First-principles data

formula & symmetry & method & remark & formation energy [eV/atom] \\
\hline
BeSe2 & #205 & LDA & doubtful: it includes the strain energy of another functional's geometry & -0.33 \\
VMo2CrN4 & #156 & r2SCAN+rVV10 & - & -0.79 \\
YGeS & #139 & HSE06 & doubtful: it includes the strain energy of another functional's geometry & -1.48 \\
Zr2PdPt3Si4 & C222 & r2SCAN & - & -0.87 \\
ordered Sr0.25Ca0.75Ag & #123 & r2SCAN & - & -0.26 \\
Sr2AgPdNi8 & #187 & WC & doubtful: it includes the strain energy of another functional's geometry & 0.00 \\
Sc4Pt2AgZn & #166 & r2SCAN+SOC & doubtful: it includes the strain energy of another functional's geometry & -0.87 \\
Zr3NbRu & R3m & r2SCAN & - & -0.25 \\
MgHgS2 & Cm & HSE06 & doubtful: it includes the strain energy of another functional's geometry & -0.86 \\
HfZrAsP & P-3m1 & vdW-DF3-opt2 & doubtful: it includes the strain energy of another functional's geometry & -1.31 \\
NaRuO3 & #12 & RPA@r2SCAN & - & -1.17 \\
HfTaSi2C4 & #156 & r2SCAN & - & -0.15 \\
ordered Hf0.5Zr0.5N & #187 & MACE-MPA-0 (machine-learned potential) & - & -1.75 \\
V2W2B3C & #8 & SCAN & doubtful: it includes the strain energy of another functional's geometry & -0.38 \\
ordered In0.5Ga0.5Se0.5S0.5 & #46 & SCAN & doubtful: it includes the strain energy of another functional's geometry & -0.59 \\
PtVMoSe6 & #8 & rVV10 & - & -0.46 \\